Calculated properties

Crystal, Space group, Theory, Result
Ti2VAu, "Fm-3m, No. 225", r²SCAN, density 8.83 g/cm³; energy above competing phases 127 meV/atom; cohesive energy 4.55 eV/atom; states at Fermi level 1.26 per eV per atom
Li4Fe5MoO10, "P-1, No. 2", r2SCAN+U, density 4.94 g/cm³; energy above competing phases 31 meV/atom